Calculated properties

formula & symmetry & system & method & remark & result \\
\hline
the reaction H2* → 2 H* on Mo(110) precovered with 1.1 PhEt per nm² & - & 1.75 nm² cell, PhEt: ethylbenzene & harmonic transition-state theory on RPBE//rev-vdW-DF2 & it may split as it lands & log₁₀ of the forward rate constant k$_f$ (s⁻¹) at 200 °C 12.7; log₁₀ of the forward rate constant k$_f$ (s⁻¹) at 300 °C 12.8; log₁₀ of the forward rate constant k$_f$ (s⁻¹) at 400 °C 12.8 \\
extra Cu atom in organosilicate glass (SiCOH) with one methyl group to three Si & - & charge state q = +1, arithmetic mean over cells & r²SCAN & the glass is a bond-switching model & Bader charge on the copper (Cu) atom before migration 0.72 e; total spin magnetic moment at the initial NEB endpoint 0 μB; distance between Cu and the closest neighboring atom in the initial configuration for migration 1.89 Å; network deformation energy of the glass in the initial configuration of the diffusion hop 0.59 eV \\
metal–ferroelectric–metal stack (P4mm PbTiO$_3$ (001) film, NiAl (001) electrodes with Ni termination, short-circuited) & - & 17 cation layers, PbO-terminated, CsCl-type NiAl strained to match the film, abrupt interfaces, single domain & r2SCAN+rVV10 & not checked against measurements & out-of-plane polarization of the mid-film structure, evaluated at zero field 84.0 μC/cm²; electric displacement D at the film center 82.7 μC/cm²; out-of-plane strain at the film center relative to bulk with the same in-plane lattice parameters -1.0 %; mean bulk cation–anion polar displacement along the out-of-plane direction 0.41 Å \\
electron-attachment-induced fragmentation of vapor-phase FeCl(CO)$_4$ into Fe(CO)$_4$⁻ and neutral Cl & - & - & r2SCAN-D4//ωB97X-D3(BJ) & not checked against measurements & 0 K thermochemical threshold energy 0.49 eV \\
monoclinic HfO$_2$(001) slab supported on non-crystalline SiO$_2$ & - & O atom (bonded to 1 H at 0.98 Å and 3 Hf at 2.13 to 2.55 Å; bonded to the added H; 3.1 Å into the monoclinic HfO2 from the interface) at an O vacancy with added 2 H (charge +4; 1.6 Å into the monoclinic HfO2 from the interface) in a stack & HSE & one small model of the interface; the passivant doesn't stay bonded at the defect & q$_{IAO}$(O) in the ground state -0.74 e \\
fluorinated ZnO(10$\bar{1}$0) (wurtzite, rearranged, with F) following O → 2 F substitution at 2.2 sites/nm² & - & removal of one surface atom as ZnF2(g), 1.34 nm² supercell & r2SCAN+rVV10 & not checked against measurements; a rebuilt layer, which a real surface needn't reach; an upper bound & energy of removal at the most favourable site found, using surface ligands where any are needed 3.22 eV \\
a 5-atom Al cluster on Cu(100) & - & unreacted with the surface & GGA-PBEsol & the same calculation in r2SCAN+rVV10 missed its lab check; a larger cell may hold a lower, longer shape & energy of the heaped or upright form less the flat-lying form 0.31 eV \\
a-HfO$_2$ (6.7 OH/nm²) & - & reaction BCl3 → BCl2* + Cl*, surface cell area 1.19 nm² & optB88-vdW//r2SCAN+rVV10 & r2SCAN+rVV10 missed its lab check on barriers; includes a surface proton's move; one patch of a glass that a learned potential made; other bonds change too & activation energy E$_a$ referenced to the adsorbed state 0.11 eV \\
distorted, bare (100) slab of cubic TaN & - & N atom (bonded to 2 C, and to Ta of the surface) of intact adsorbed pyridine, at a coverage of 0.65/nm² & r2SCAN+rVV10 & the thin slab distorts; the surface is metastable, as it has a lower form & N–C bond length 1.41 Å; d(N–Ta_surf) 2.14 Å; vertical distance above the highest heavy atom of the adsorbate-free surface 1.5 Å \\
monoclinic ZrO2 & P21/c & W on Zr's site, net spin 2 μB at charge 0 and 3 μB at charge -1 & HISS & this method missed its lab check & (-1/0) defect level above the top of the valence band 5.39 eV; (-1/0) defect level below the bottom of the conduction band 0.74 eV \\
near-interface Si dangling bond with three C back-bonds at nitrided SiO$_2$ on polar-face 4H-SiC & - & 0.7 Å into the 4H-SiC from interface 1, the Si face, (0001), of 4H-SiC against nitrided SiO2, total charge +1, reaction: Si-H → bare Si + H in a nearby bond & HSE & one path at one site in one model; this method missed its lab check & energy of the transition state relative to the neutral passivated site alone and a hole at the valence edge of 4H-SiC 2.42 eV; energy of the final state relative to the neutral passivated site alone and a hole at the valence edge of 4H-SiC 2.34 eV \\
bare Ru(0001) slab & - & surface Ru atom (bonded to 9 Ru, and to Mo of the adsorbate; 0.1 Å above the adsorbate-free surface's top heavy atom) beside the adsorbed product of the step MoF6 → MoF5* + F*, at a coverage of 0.99/nm² & r2SCAN ΔSCF on r2SCAN+rVV10 geometries & its lab check passed, but had no case like this; the product may have lower forms & Ru 3d5/2 binding energy (referenced to the Fermi level, calibrated to one measured line) 279.96 eV; E$_B$(Ru 3d5/2) − E$_B$(substrate Ru 3d5/2) -0.04 eV; initial-state Ru 3d5/2 chemical shift referenced to the substrate signal -0.27 eV; Ru 3d5/2 core-level shift from the substrate line (final-state part only) 0.23 eV \\
Al(C$_2$H$_5$)$_2$Br* → Al(C$_2$H$_5$)$_2$* + Br* on the Al-terminated Al$_3$Ti(110) surface & - & - & optB88-vdW//rev-vdW-DF2 & the same calculation in rev-vdW-DF2 missed its lab check; only an estimate, as no saddle converged; a reactant or product has no intact minimum & apparent activation energy relative to the gas-phase reactant -1.38 eV \\
rutile SnO2 & P42/mnm & Ti on Sn's site, charge +1, spin 1/2, about C2v symmetry, nucleus: Ti with 6 O at 1.85 to 2.21 Å, part of the defect, 2.21 Å from the atom with the most spin & HSE & transition-metal guests' couplings missed their lab check & smallest-magnitude principal value of the ⁴⁷Ti hyperfine tensor 2.11 MHz; ⁴⁷Ti principal hyperfine coupling constant (intermediate in magnitude) 2.35 MHz; largest-magnitude principal value of the ⁴⁷Ti hyperfine tensor 2.56 MHz; a$_{iso}$^core(⁴⁷Ti) -0.92 MHz \\
a-SiO$_2$ (4.1 OH/nm²) & - & reaction O-H* + MoO2Cl2 → O-MoO2Cl* + HCl at a full inhibitor layer of butyl(dimethylamino)dimethylsilane (bound by SiMe2(nBu)(NMe2) + H* → SiC6H15* + C2H7N; 2.1 per nm²), surface cell area 1.45 nm² & ωB97M-V//r2SCAN+rVV10 & not checked against measurements; one patch of a glass that a learned potential made; the slab has a lower form & TS energy relative to separated reactants 0.47 eV; activation energy E$_a$ referenced to the adsorbed state 1.03 eV; final-state energy with products adsorbed, relative to reactants at infinite separation 0.06 eV; E(separated products) − E(separated reactants) 0.02 eV \\
rock-salt magnesium oxide & - & Rh$_{\mathrm{Mg}}$ center, [defect] = 1×10²⁰ cm⁻³, q = +1, ignoring scattering from mobile carriers & r2SCAN + T-matrix and Boltzmann transport & this method missed its lab check on dopants that give free carriers; the defect's scattering is probably a little low & average phonon-defect scattering rate at 2 THz 0.99 ns⁻¹; average phonon-defect scattering rate at 3 THz 5.4 ns⁻¹; average phonon-defect scattering rate at 4 THz 22 ns⁻¹; average phonon-defect scattering rate at 6 THz 140 ns⁻¹; average phonon-defect scattering rate at 8 THz 64 ns⁻¹; average phonon-defect scattering rate at 12 THz 100 ns⁻¹ \\